First-principles data

clean monoclinic HfO$_{2}$(001) slab, surface Hf atom (bonded to 6 O, and to O of the adsorbate; 1.1 Å below the adsorbate-free surface's top heavy atom) beside reacted acetylacetone (enol) (split into C5H7O2 (on Hf) and H (on O)), coverage 0.95 per nm²; r2SCAN+rVV10 (remark: the surface is metastable, as it has a lower form; other products may be lower); minimum Hf–O bond length 2.01 Å; largest bond length d(Hf–O) 2.61 Å; Hf(surface)-O(adsorbate) bond distance 2.33 Å